{"formula": "ordered LiTa0.5Nb0.5O3", "sg": "R-3", "xc": "GGA-PBEsol", "calculated smallest direct gap [eV]": 3.003}
{"formula": "Zn2GeP2Cl2", "sg": "C2", "case": "sheet, 1-layer-thick film", "xc": "HSE06@PBE", "calculated bandgap [eV]": 1.88}
{"formula": "Li2AgCl3", "sg": "Immm", "case": "(010) slab, film 7.9 angstroms in thickness", "xc": "revPBE", "calculated smallest direct gap [eV]": 3.298}
{"formula": "alpha-gallium sesquioxide", "case": "neutral missing oxygen atom, Ga-rich environment, 40 atoms per supercell", "xc": "PET-OMat-S (machine-learned potential)", "energy of formation [eV]": 1.57}